crystal; symmetry; system; theory; remark; surface energy γ [J m-2]
chalcopyrite ZnGeP2; I-42d; (213) surface; DFT-r2SCAN; -; 1.00
Al₃Ca (10-10); P6₃/mmc, #194; -; DFT-r2SCAN; -; 0.88
potassium metavanadate (KVO₃); Pbcm, #57; (010) surface; r2SCAN+rVV10; -; 0.44
SnZn₂HgCs₂Te₆ (111); C2/c, #15; -; r2SCAN+rVV10; perhaps lowered by a distortion; 0.33